DFT results

At the rev-vdW-DF2 with HSE06 band edges level, a P substitutional on Te (P(Te)) in paratellurite (TeO2) (Δμi = 0 for all elements, relative to the elemental phases) (remark: not checked against measurements) shows a ΔHf (EF = E_VBM + Eg/2) of -2.04 eV and a favored charge state for the Fermi level at the gap center of 1 e.
According to r2SCAN+rVV10, the reaction Si-CH3 + HCl → Si-Cl + CH4 of one molecule with one Si-CH3 bond in amorphous SiC:H dielectric whose H atomic fraction is 42% (represented by Si40C44H60) (at one 1.88 Å bond picked for a low transition state and as typical, with the attacked Si bonded to 4 C, and the leaving C to 3 H and 1 Si at angles of 106°, 108° and 120° to the bond, at the transition state) (remark: the glass is a bond-switching model; a higher saddle may lie on the way) has an imaginary-mode wavenumber with the rest of the host held rigid of 366 1/cm, an interatomic distance from the attacked Si center to the leaving-group C of 2.16 Å, a d(Si–Cl) between the attacked atom and the Cl from the molecule of 3.57 Å, a distance between the Cl of the molecule and the transferred H of 1.83 Å and a distance of the transferred hydrogen atom from the leaving carbon atom of 1.23 Å.
According to ωB97X-D3(BJ), gaseous SiH2ClOCHO has an electric dipole moment of 0.79 D.
According to RPBE//r2SCAN+rVV10, the etch step *AlF3 + *O + HF(g) + H2O(g) → *AlF3-F + *O-H + H2O(g) (HF splitting its H-F bond over AlF3 and O, with H2O as the proton's relay) on fluorinated α-Al2O3(0001), with 15.3 bridging F per nm² (1.37 nm² cell) (remark: not checked against measurements) has a total adsorption energy of the two co-adsorbed reactants (negative for exothermic adsorption) of -0.21 eV.